Calculated properties

Sr4Fe4O11 [Cmmm], at 600 K by r2SCAN+U → frequency below which phonons contribute 50% of κL in 100 nm grains 93 cm^-1, frequency below which phonons contribute 90% of κL in 100 nm grains 424 cm^-1